Simulation summary

TiGa2Al [I4/mmm] | DFT (PBEsol) | heat of formation: -0.41 eV/atom
Y6Pt3Al2Ga [C2] | optB86b-vdW (remark: doubtful: it includes the strain energy of another functional's geometry) | heat of formation: -0.89 eV/atom
InGa2Te2Se [Cm] | r²SCAN+D3(BJ) | heat of formation: -0.48 eV/atom
beta-cristobalite AlPO4 [F-43m] | hybrid DFT (HSE06) | heat of formation: -2.77 eV/atom [expt.: AlPO4 (phase not stated): formation enthalpy -1733.8 kJ/mol (single crystal, 298 K)]